Computed values

β-PbF2(111), reaction Pb* + 2 F* + Al(CH3)3(g) → Pb vacancy + PbF(CH3)(g) + AlF(CH3)2(g) at a top Pb atom (originally bonded to 7 F), 1.35 nm² cell | r²SCAN+rVV10 (remark: this method missed its lab check on which materials etch; the vacancy's form may be peculiar to r2SCAN+rVV10) | energy of the overall reaction per atom removed: 2.28 eV
AlF3/α-AlF3(01-12) with one AlF3 unit added, reaction Al* + 3 F* + SiCl4(g) → AlF2Cl(g) + SiFCl3(g) at the added Al atom (originally bonded to 5 F), 1.92 nm² cell | ωB97M-V//r²SCAN+rVV10 (remark: r2SCAN+rVV10 missed its lab check on which materials etch) | energy of the overall reaction per atom removed: 3.01 eV
ZrF4(100) in the β phase, reaction Zr* + 4 F* + 3 HCOOH(g) → Zr vacancy + ZrF(HCOO)3(g) + 3 HF(g) at a top Zr atom (originally bonded to 6 F), 1.54 nm² cell | HSE06-D3(BJ)//r²SCAN+rVV10 (remark: r2SCAN+rVV10 missed its lab check on which materials etch) | energy of the overall reaction per atom removed: 3.70 eV
amorphous-phase HfF4, reaction Hf* + 4 F* + 2 SiH4(g) → Hf vacancy + HfH2F2(g) + 2 SiH3F(g) at a top Hf atom (originally bonded to 6 F), 1.39 nm² cell | HSE06-D3(BJ)//r²SCAN+rVV10 (remark: r2SCAN+rVV10 missed its lab check on which materials etch; one site of one small amorphous model) | energy of the overall reaction per atom removed: 4.83 eV
bulk YF3 (Pnma), etch reaction YF3(s) + 3 HNMe2(g) → Y(NMe2)3(g) + 3 HF(g) | r²SCAN+rVV10 | energy of the overall reaction per atom removed: 9.18 eV
β-ZrF4(100) with one added ZrF4 unit, reaction Zr* + 4 F* + 3 Zn(C2H5)2(g) → ZrF(C2H5)3(g) + 3 ZnF(C2H5)(g) at the added Zr atom (originally bonded to 6 F), 1.54 nm² cell | r²SCAN+rVV10 (remark: this method missed its lab check on which materials etch) | energy of the overall reaction per atom removed: 5.68 eV
CaF2(111) slab, reaction Ca* + 2 F* + Al(CH3)3(g) → Ca vacancy + CaF(CH3)(g) + AlF(CH3)2(g) at a top Ca atom (originally bonded to 7 F), 1.52 nm² cell | r²SCAN+rVV10 (remark: this method missed its lab check on which materials etch) | energy of the overall reaction per atom removed: 7.16 eV
fluorinated (111) facet of bixbyite In2O3 carrying 3.4 F per square nanometre, reaction In* + 3 F* + CH3OH(g) → In vacancy + InF2(OCH3)(g) + HF(g) at a top In atom (originally bonded to 3 O and 3 F), 1.78 nm² cell | rev-vdW-DF2//r²SCAN+rVV10 (remark: r2SCAN+rVV10 missed its lab check on which materials etch) | energy of the overall reaction per atom removed: 5.77 eV